| compound | system | theory | remark | result |
|---|---|---|---|---|
| Si | F_i–B_Si complex, charge 0, C1 but nearly Cs symmetry, local vibrational mode: the 2nd highest of 4, shared by the defect's B and F | r²SCAN | - | harmonic frequency 627 cm^-1; harmonic wavenumber for a supercell of 64 lattice sites with single-k-point sampling 638 cm^-1; harmonic local-mode frequency with boron-10 substituted for the defect's boron-11 atom 648 cm^-1; harmonic frequency with one ²⁸Si atom 2.08 Å from the defect's B replaced by ³⁰Si 625 cm^-1 |
| α-cristobalite SiO2(101) surface with 4.9 single silanol groups per nm² | band of the rock of CH3 bonded to N (mixed with the antisymmetric deformation of CH3 bonded to N; the highest in wavenumber of 3 such; 2 modes per cell) at the reacting site before the step O-Hf(C5H5)(NMe2)2* → O-HfH(C5H5)(NMe2)* + MeN=CH2 (earlier: HfCp(NMe2)3 binds at O-H and loses NMe2 as HNMe2), lateral cell size 1.6 nm² | r2SCAN+rVV10 | such values missed their lab check in r2SCAN+rVV10 | intensity-weighted mean harmonic frequency 1279 cm^-1 |